The reaction [C2H3O2]* + HfCp(OMe)3 → OMe* + [C2H3O2]Hf(C5H5)(OMe)2 (HfCp(OMe)3 = (cyclopentadienyl)trimethoxohafnium) at a full inhibitor layer of acetic acid (bound by AcOH + OH* → C2H3O2* + H2O; 3.4 per nm²) on amorphous SiO2 film surface with an areal OH density of 4.1/nm² (in-plane cell area 1.45 nm², pressure of the gas 10 Pa) was studied in transition-state theory on optB88-vdW//r²SCAN+rVV10 (remark: not checked against measurements; one patch of a glass that a learned potential made; the slab has a lower form; with estimated vibrations), where its log10 of the rate constant of the reaction from the adsorbed state in s⁻¹ (250 °C) equals 5.8. the reaction Mo((CH3)3CN)2Cl2* → Mo((CH3)3CN)Cl2* + (CH3)3CN* on Mo(110) was studied in harmonic transition-state theory on r²SCAN+rVV10//rev-vdW-DF2 (remark: the same calculation in rev-vdW-DF2 missed its lab check on barriers; a bond is so stretched that an adsorbate may be little more than its pieces; the barrier may be far too high, as the path may not begin at the reactant's lowest pose; it probably has a faster way to split; further bonds break past the saddle), where its log10 of the backward rate constant in s⁻¹ (300 °C, per site at unit coverages) equals 1.4. gaseous Ru(OH)3⁻ (anion of: trihydroxoruthenium) was studied in ωB97M-V//ωB97X-D3(BJ) (remark: a ground state's spin is unsure), where its ground-state spin multiplicity equals 1. A Ga atom (bonded to 4 O; 3.45 Å from the defect) at interstitial H (charge -1; as a hydroxyl; nearest metals Zn at 2.4 Å, Ga at 2.4 Å, Zn at 2.7 Å, In at 3.1 Å and In at 3.3 Å) in a-InGaZnO4 was studied in DFT (r2SCAN) (remark: not checked against measurements; a learned potential made the glass; metals trap two of the electrons, and in HSE06 such forms are almost never as stable as charge +1; includes a lasting rearrangement of the glass; without the cell's charged background, about 0.2 eV higher per unit of positive charge; with the core hole its sign may differ), where its initial-state Ga 1s binding-energy shift (relative to its element's mean in the defect-free film) equals -0.10 eV and its initial-state Ga 1s binding-energy shift (relative to the same atom without the defect) equals -0.24 eV. an N dangling bond (backed by three Ga) with added H near the interface of SiO2 on the polar faces of Al0.25Ga0.75N (depth 1.1 Å in the Al0.25Ga0.75N, N-polar (000-1) face against SiO2, interface 2) was studied in hybrid DFT (HSE06) (remark: one site in one model; a lower structure may be missing; not checked against measurements), where its passivation reaction energy (negative if exothermic) exchanging atoms with H2 molecules (Fermi level at mid-gap of Al0.25Ga0.75N) equals -2.70 eV. Within TASK, a-HfO2/a-In3GaZn2O8 interface with a nearby indium vacancy (distance from interface 1 into the amorphous In3GaZn2O8: 3.2 Å) (remark: one site in one model; the glass itself may hold the carrier; includes a wider rearrangement of the stack; the same calculation in HSE06 missed its lab check) is found to have a transition level above valence band of amorphous In3GaZn2O8 (+1/0) of 0.45 eV and a transition level above valence band of amorphous In3GaZn2O8 (0/-1) of 0.25 eV. Within one-shot HSE06 on r²SCAN+rVV10 orbitals and geometries, a free-standing HfO2 slab (parent phase: polar orthorhombic Pca21, orientation: (101), cation layers: 8) (polar axis [001], 1 added O (peroxo) per side per 36 Å² cell) (remark: not checked against measurements; it may have no barrier to the lower form; only metastable; the k-mesh can miss a band edge) is found to have an ionisation energy (polarization's positive face) of 5.63 eV, an ionisation energy (polarization's negative face) of 7.79 eV, an electron affinity (polarization's positive face) of 2.06 eV, an electron affinity (polarization's negative face) of 4.21 eV and a calculated band gap (counting any surface states) of 3.57 eV. A C atom (bonded to O and Ru; one of 2 alike) of intact adsorbed tricarbonyl(1,3-cyclohexadiene)ruthenium on pristine TiN(100) (surface coverage 0.86 nm⁻²) was studied in r²SCAN ΔSCF on r²SCAN+rVV10 geometries (remark: its lab check passed, but had no case like this), where its core-level C 1s binding energy (from the Fermi level, calibrated to one measured line) equals 286.30 eV. Within RPBE, L21 InNi2Sc (remark: not checked against measurements) is found to have a Fermi surface area summed over both spins of 32.2 Å⁻², a mean Fermi velocity of 5.10 ×10⁵ m/s and a density of states at the Fermi level of 0.640 states/(eV atom). Within r²SCAN ΔSCF, In(C) in cubic C [Fd-3m, no. 227] (charge -1, atom: C with 3 C at 1.49 Å and 1 In at 1.90 Å, 1.9 Å from the defect) (remark: such values missed their lab check) is found to have a core-level C 1s binding-energy shift (relative to the perfect crystal) of -3.03 eV, an initial-state part of the C 1s shift (relative to the perfect crystal) of -2.93 eV and a final-state (screening) part of the C 1s shift (relative to the perfect crystal) of -0.10 eV. Within rev-vdW-DF2, the Ir(acac)3 adsorbate on the (111) face of Ir bearing an adlayer of 11.2 aluminum atoms per square nanometer (1.61 nm² cell, acac: acetylacetonate) (remark: the search may have missed a lower arrangement of the layer) is found to have a longest C-C bond length within the adsorbate of 1.51 Å, a longest Ir-O bond length within the adsorbate of 2.02 Å and a longest C-O bond length within the adsorbate of 1.29 Å. the elementary step Mo(NH)Br2* → MoBr2* + NH* on the Mo/N termination of β-Mo2N(001) was studied in r²SCAN+rVV10//rev-vdW-DF2 (remark: this method puts whole depositions too far uphill), where its reaction energy (each species adsorbed separately) equals -0.01 eV. Within PBEsol on r²SCAN geometries, the I2 stacking fault on (0001) in a random wurtzite Zn0.833Mg0.167O alloy (no segregation) (remark: the same calculation in r2SCAN missed its lab check) is found to have a fault energy of 71.3 mJ/m². the elementary step CH3C(C)C(C)CH3* + * → CH3C(C)CCH3* + C* on Ru(0001) was studied in r²SCAN+rVV10//rev-vdW-DF2 (remark: the same calculation in rev-vdW-DF2 missed its lab check), where its activation barrier from the adsorbed reactant equals 1.28 eV. An O atom (in C5O5W; bonded to C, and to Si of the surface) of reacted W(CO)6 (split into C5O5W (on Si) and CO (on Si)) on clean (100) surface of silicon with p(2×2) ordering of buckled dimers (surface coverage 0.85 nm⁻²) was studied in r²SCAN on r²SCAN+rVV10 geometries (remark: other products may be lower), where its Bader charge of O (ground state) equals -1.36 e, its Bader charge of O (with the core hole, counting its charge) equals -0.84 e and its adsorbate's gain of Bader electrons with the core hole (which overstates the charge transfer) equals 0.27. Within LAK on r²SCAN geometries, an O atom (neighbours Zn at 1.97 Å (which has 4 O), In at 2.26 Å (5 O), In at 2.26 Å (4 O), In at 2.27 Å (6 O); 3.41 Å from the defect) at an O vacancy (charge +1; the missing O was bonded to 2 In and 1 Ga; nearest metals In at 1.9 Å, Ga at 2.2 Å, In at 2.2 Å, Zn at 3.8 Å and In at 3.9 Å) in In-Ga-Zn oxide (amorphous, 2:1:1 metal atomic ratio) (remark: a learned potential made the glass; this form is never the stable one in HSE06) is found to have a net s spin on the atom (in its PAW sphere) of 0.003 electrons and a net p spin on the atom (in its PAW sphere) of 0.053 electrons. Mo_Si in CoSi2(111) (Si termination, depth 1.5 Å) was studied in RPBE on rescaled rev-vdW-DF2 geometries (remark: the same calculation in rev-vdW-DF2 missed its lab check on pure metals; the thin clean slab is slightly more stable with its upper planes slid), where its substitution energy (Mo taken from solid Mo, Si returned to solid Si) equals 0.73 eV and its segregation energy (from the like site 6.1 Å deep, negative if this site is favored) equals 0.24 eV. Within transition-state theory on ωB97M-V//r²SCAN+rVV10, the reaction N-H* + Hf(NMe2)4 → N-Hf(NMe2)3* + HNMe2 (Hf(NMe2)4 = tetrakis(dimethylamido)hafnium) on F/NH-terminated amorphous Si3N4 (4.3 F nm⁻², 4.3 NH nm⁻²) (in-plane cell area 1.16 nm², pressure of the gas 10 Pa) (remark: r2SCAN+rVV10 missed its lab check on sticking probabilities; crowded by its periodic images; its edge-sharing tetrahedra may be unusually reactive; one patch of a glass that a learned potential made; the slab has a lower form; with estimated vibrations) is found to have a Arrhenius activation energy of the reaction from the adsorbed state (250 °C) of 0.59 eV, a log10 of the rate constant of the reaction from the adsorbed state in s⁻¹ (250 °C) of 6.3, a log10 of the reverse rate constant in s⁻¹ (250 °C) of 1.8 and a log10 of the reaction probability per collision (250 °C) of -2.3. Within r²SCAN + a Boltzmann size-effect model, cubic AlPdLi2 [F-43m, no. 216] (single-crystalline, (110) top surface, I ∥ [1-10], specularity parameter p = 0 at all surfaces) (remark: not checked against measurements; its bulk resistivity comes from a calculation that missed its lab check) is found to have a square-wire resistivity at 295 K (5 nm wide) of 23.8 μΩ cm, a square-wire resistivity at 295 K (10 nm wide) of 15.4 μΩ cm and a square-wire resistivity at 295 K (20 nm wide) of 11.2 μΩ cm. Within ωB97M-V/C-PCM//B3LYP-D4, the aqueous cleavage of the Si-N bond of SiF3-N(SiH3)2 (a cluster model of silicon nitride) by water (3 further explicit waters, in pure water, an alternative to the lowest path found, associative path) (remark: this method missed its lab check; ωB97M-V's Si-N barriers are far below those from measured etch rates) is found to have a Gibbs energy barrier at 25 °C (largest rise from the reactants or any minimum reached first) of 42.5 kJ/mol. Within hybrid DFT (HSE06), Cd(Al) in α-Al2O3 (overall spin moment 1 μB when the defect charge is 0, 0 μB when it is -1) is found to have a transition level above valence band (0/-1) of 1.30 eV and a transition level below conduction band (0/-1) of 6.82 eV. Within HSE06 on r²SCAN geometries, a Zn atom (neighbours O at 1.90, 1.94 and 2.04 Å; nearest metal Ga at 2.87 Å; 1.99 Å from the defect) at an O vacancy (charge +1; the missing O was bonded to 1 In, 1 Ga and 2 Zn; nearest metals Ga at 1.8 Å, Zn at 2.0 Å, In at 2.5 Å, Zn at 2.6 Å and Ga at 3.2 Å) in In-Ga-Zn oxide (amorphous, 1:1:4 metal atomic ratio) (remark: not checked against measurements; a learned potential made the glass; the isotropic part lacks core polarization; this form is never the stable one in HSE06) is found to have an isotropic ⁶⁷Zn hyperfine coupling of 71.3 MHz, a principal ⁶⁷Zn hyperfine value (smallest in size) of 62.4 MHz, a principal ⁶⁷Zn hyperfine value (middle in size) of 65.8 MHz and a principal ⁶⁷Zn hyperfine value (largest in size) of 85.5 MHz. Within hybrid DFT (HSE06), substitutional defect Ti_Mo in an unsupported 2H-MoS2 sheet one monolayer thick (remark: such values missed their lab check) is found to have a transition level above valence band (-1/-2) of 1.87 eV, a transition level below conduction band (-1/-2) of 0.35 eV and a transition level relative to the vacuum level (-1/-2) of -4.50 eV. Within transition-state theory on r²SCAN+rVV10, the reaction Mo(NtBu)2(NMe2)2 → Mo(NtBu)2(NMe2)* + NMe2* (Mo(NtBu)2(NMe2)2 = bis(tert-butylimido)bis(dimethylamido)molybdenum) at a full inhibitor layer of bis(dimethylamino)dimethylsilane (bound by SiMe2(NMe2)2 → SiC4H12N* + C2H6N*; 1.3 per nm²) on clean (110) facet of W (in-plane cell area 1.48 nm², pressure of the gas 10 Pa) (remark: not checked against measurements; the inhibitors move aside, over an unknown barrier; with estimated vibrations) is found to have a Arrhenius activation energy of the reaction from the adsorbed state (250 °C) of 3.05 eV, a log10 of the prefactor of the reaction from the adsorbed state in s⁻¹ (250 °C) of 9.3, a log10 of the rate constant of the reaction from the adsorbed state in s⁻¹ (250 °C) of -20.1 and a log10 of the reaction probability per collision (250 °C) of -33.4. cubic InP [F-43m, no. 216] (under uniaxial tension along [110], all other stress components relaxed) was studied in DFT (r2SCAN), where its distance between the In-P neighbours that the load stretches most (at 0% tensile strain) equals 2.558 Å, its distance between the In-P neighbours that the load stretches most (at 1% tensile strain) equals 2.565 Å, its distance between the In-P neighbours that the load stretches most (at 2.5% tensile strain) equals 2.575 Å, its distance between the In-P neighbours that the load stretches most (at 5% tensile strain) equals 2.596 Å, its distance between the In-P neighbours that the load stretches most (at 7.5% tensile strain) equals 2.618 Å and its distance between the In-P neighbours that the load stretches most (at 10% tensile strain) equals 2.642 Å. trisilylamine adsorbed on a free monolayer of h-BN (coverage 0.74 per nm², intact) was studied in r²SCAN+rVV10, where its net Bader charge on the adsorbate equals 0.00 e and its vacuum level shift on adsorption equals 0.08 eV. Within PBEsol ΔSCF on r²SCAN geometries, Al on In's site next to C on O's site in bixbyite In2O3 [Ia-3] (charge +2, on the In site with 6 O at 2.13 to 2.23 Å, atom: Al with 3 O at 1.77 to 1.78 Å, 1 C at 1.91 Å and 2 In at 2.85 to 2.87 Å, part of the defect) (remark: such values missed their lab check, which had only other elements; less sure, as charge may have moved towards the hole) is found to have a core-level Al 2p binding-energy shift (relative to Al on In's site at charge 0) of 0.09 eV. Within r²SCAN+rVV10, one Xe atom in porous organosilicate glass (SiCOH) with two methyl groups to three Si (modelled as Si27C18O45H54) (at one cell's bottleneck, centred 2.98 Å from the nearest atom of the undisturbed glass, closest contact Xe to H 3.35 Å) (remark: not checked against measurements; the glass is a bond-switching model) is found to have a barrier to permeation (highest point of the easiest path through the glass, relative to the free gas) of -0.15 eV, a barrier to diffusion (highest point of the easiest path through the glass, relative to the lowest site) of 0.09 eV and a zero-point correction to the barrier to permeation of 0.00 eV. Within rev-vdW-DF2 on r²SCAN+rVV10 geometries, single Re atom on suspended 1H-MoS2 monolayer with a 21.8° 5-7 tilt grain boundary having Mo-Mo bonds (remark: not checked against measurements; the saddle is unconfirmed; leaving the opening costs more) is found to have a barrier to pass through the sheet from where it lands of 0.73 eV. Within DFT (r2SCAN), cubic GaAs [F-43m, no. 216] (under uniaxial tension along [110], all other stress components relaxed) is found to have a stiffness of the softest long-wavelength acoustic wave (at 20% tensile strain) of 6.9 GPa. Within scalar-relativistic LDA, an isolated Rb⁰–Sr⁰ atom pair (lowest state found, E(AB) − E(A) − E(B)) (remark: not checked against measurements) is found to have an interaction energy (3.5 Å apart) of 0.094 eV, an interaction energy (3.75 Å apart) of -0.101 eV and an interaction energy (4 Å apart) of -0.206 eV. substitutional N at the W site 5.1 Å below the Si-terminated (112) surface of tetragonal WSi2 (N moves off-site on relaxation) was studied in r²SCAN+rVV10 on rescaled rev-vdW-DF2 geometries (remark: the same calculation in rev-vdW-DF2 missed its lab check on pure metals), where its substitution energy (N taken from gaseous NH3 minus 3/2 H2, W returned to solid W) equals 4.77 eV.